{"compound": "amorphous InGaZnO4 with a low mass density of 5.24 g cm⁻³", "system": "Zn atom (bonded to 4 O and 1 H; to 4 O without the defect; 1.76 Å from the defect) at an O vacancy holding two H (charge 0; as two H on metals; the missing O was bonded to 2 In and 2 Zn; nearest metals In at 1.9 Å, In at 2.2 Å, Zn at 2.3 Å, Zn at 2.3 Å and Ga at 3.4 Å)", "method": "DFT-r2SCAN", "remark": "such values missed their lab check; a learned potential made the glass", "⁶⁷Zn NMR quadrupolar coupling parameter C_Q [MHz]": 28.4, "electric-field-gradient (EFG) asymmetry η": 0.89}